## clean (110) surface of NiAl, surface Ni atom (bonded to 6 Al and 4 Ni, and to O of the adsorbate; 0.2 Å below the adsorbate-free surface's top heavy atom) beside reacted O3 (split into 3 × O (on Al and Ni)), surface coverage 1.08 nm⁻²
r²SCAN ΔSCF on r²SCAN+rVV10 geometries results
remark: its lab check passed, but had no case like this; other products may be lower
Fermi-referenced Ni 2p3/2 XPS binding energy calibrated to a single measured peak: 852.54 eV
Ni 2p3/2 CLS relative to the substrate component: -0.33 eV
initial-state contribution to the substrate-referenced nickel 2p3/2 binding-energy shift: -0.15 eV
final-state (screening) contribution to the Ni 2p3/2 binding energy shift from the substrate line: -0.18 eV

## bare Pnma-NiSi(010) (shortest cell edge along b), surface Ni atom (bonded to 4 Si, and to S of the adsorbate; 0.2 Å above the adsorbate-free surface's top heavy atom) beside intact adsorbed EtSH, surface coverage 0.89 nm⁻²
r²SCAN ΔSCF on r²SCAN+rVV10 geometries results
remark: its lab check passed, but had no case like this; the thin slab distorts; the surface is metastable, as it has a lower form; its calibration, in a metal, may not carry over; at best metastable, as a reacted form is lower
Fermi-referenced Ni 2p3/2 XPS binding energy calibrated to a single measured peak: 853.08 eV